Calculated properties

reaction TiCpCl3* → Ti(cyclo[CCHCHCHCH])Cl3* + H* on Al-terminated Al3Ti(110) precovered with 17.1 H per nm², simulation cell of 1.4 nm² in the surface plane | optB88-vdW//rev-vdW-DF2 (remark: the same calculation in rev-vdW-DF2 missed its lab check on clean surfaces' barriers; the layer rearranges into a higher form than its reference, and a lower one may exist; the surface itself rearranges; the search may have missed a lower arrangement of the layer) | activation barrier from the adsorbed reactant: 1.23 eV
reaction Ru(CH2CHCHCH2)(PhEt)* + O* → Ru(PhEt)* + CH2CHCHCH2O* on Ru(0001), PhEt: ethylbenzene | rev-vdW-DF2 (remark: this method puts whole depositions too far uphill; a bond is so stretched that an adsorbate may be little more than its pieces) | reaction energy (each species adsorbed separately): 0.32 eV
entrance-channel complex of the gas-phase AlH(CH3)Cl + AlH3 → AlH2Cl + AlH2(CH3) exchange reaction, S = 0 | PW6B95-D3(BJ)//ωB97X-D3(BJ) (remark: not checked against measurements) | enthalpy at 298 K relative to the separated reactants: -139.0 kJ/mol
baddeleyite-type hafnium oxide, nearest-neighbor Ba_{Hf}–Ba_{Hf} pair, ground-state configuration in each charge state | DFT (r2SCAN) (remark: not checked against measurements) | lowest principal value of the elastic dipole (positive if it expands the crystal) (charge -4, Fermi level at the valence band top): 13.5 eV | middle principal value of the elastic dipole (positive if it expands the crystal) (charge -4, Fermi level at the valence band top): 45.7 eV | highest principal value of the elastic dipole (positive if it expands the crystal) (charge -4, Fermi level at the valence band top): 50.0 eV
orthorhombic-phase (100) Hf0.5Zr0.5O2 on top of a-SiO2, Hf atom (bonded to 8 O at 2.04 to 2.66 Å; 4.7 Å from the defect's centre; 0.7 Å into the orthorhombic Hf0.5Zr0.5O2 from the interface) at an O vacancy with added H (charge +3; 1.4 Å into the amorphous SiO2 from the interface) in a stack | HSE06 ΔSCF (remark: atoms' shifts narrowly missed their lab check; one small model of the interface; the alloy is an ordered stand-in; includes a wider rearrangement of the stack; atoms move off their sites; the passivant doesn't stay bonded at the defect; the frozen core made Hf's shifts 21% too large in test molecules) | core-level Hf 4f binding-energy shift (relative to the mean line inside the orthorhombic Hf0.5Zr0.5O2 without the defect): 1.41 eV
amorphous indium gallium oxide with an atomic In:Ga ratio of 2:1, O atom (bonded to 3 In; to 4 In without the defect; 2.52 Å from the defect) at interstitial H (charge -1; as H on metal; nearest metals In at 1.8 Å, In at 1.9 Å, In at 2.9 Å, In at 3.0 Å and Ga at 3.7 Å) | LAK on r2SCAN geometries (remark: such values missed their lab check; a learned potential made the glass; usually not the lowest form at this charge) | quadrupole coupling C_Q of ¹⁷O: 2.77 MHz
SiO2(101) (α-cristobalite, 4.9 Cl/nm²), etch step (*O)SiCl3 + Cl2(g) → *OCl + SiCl4(g) (Cl2 breaking the last Si-O back bond; once the site has reacted with 2 HCl), periodic slab with a lateral area of 1.63 nm² | transition-state theory on HSE06-D3(BJ)//r2SCAN+rVV10 with a CCSD(T) cluster correction (remark: r2SCAN+rVV10 missed its lab check on barriers; a lower path may exist) | log10 of the rate of crossing the barrier in s⁻¹ (from the gas at 1 Torr, per free site, 25 °C): -50.5 | log10 of the rate of crossing the barrier in s⁻¹ (from the gas at 1 Torr, per free site, 250 °C): -27.9 | log10 of the rate of crossing the barrier in s⁻¹ (from the gas at 1 Torr, per free site, 600 °C): -15.7 | log10 of the rate constant of crossing the barrier in s⁻¹ (from the adsorbed state, 25 °C): -45.2 | log10 of the rate constant of crossing the barrier in s⁻¹ (from the adsorbed state, 250 °C): -20.9 | log10 of the rate constant of crossing the barrier in s⁻¹ (from the adsorbed state, 600 °C): -8.0
amorphous Ga-Zn oxide (Ga:Zn = 1:1), Zn atom (bonded to 4 O at 1.96 to 2.09 Å), defect-free, quenched sample 4 | LAK on r2SCAN geometries (remark: such values missed their lab check; a learned potential made the glass) | quadrupole coupling C_Q of ⁶⁷Zn: 12.9 MHz
the reaction Rh(EtCp)* → Rh* + (EtCp)* on Rh(100) | RPBE//rev-vdW-DF2 (remark: this method puts whole depositions too far uphill) | reaction energy (each species adsorbed separately): 0.20 eV
Ag in Fm-3m, N migration by the interstitial mechanism, under 1 bar each of NH3 and H2, as if the solution stayed dilute and no compound formed | PBEsol + harmonic transition-state theory on rescaled r2SCAN geometries and vibrations (remark: the same calculation in r2SCAN missed its lab check on diffusivities) | log10 of the permeability in atoms/(m s) (100 °C): -36.0 | log10 of the permeability in atoms/(m s) (400 °C): -9.2 | log10 of the permeability in atoms/(m s) (800 °C): 3.4
diamond (110) face with all other surface sites capped by H atoms, reaction SiH2(g) → SiH2* (addition to dangling bonds; one Si atom bonds to the bare site) at a bare C atom, neighbouring C site occupied by H, cell area 1.07 nm² | ωB97M-V//r2SCAN+rVV10 with a CCSD(T) cluster correction (remark: not checked against measurements; a structure isn't fully relaxed) | reaction energy (from the separated reactants to the product): -2.24 eV
zinc-blende gallium arsenide, nearest-neighbor S_{As}–V_{As} pair, total magnetization (μB): 0 for q = 0, 1 for q = -1 | HISS (remark: the same atoms are lower as another defect; it has rearranged away from the named sites; such values missed their lab check) | relaxation energy (charge 0, from the geometry of charge -1): 0.61 eV | relaxation energy (charge -1, from the geometry of charge 0): 0.93 eV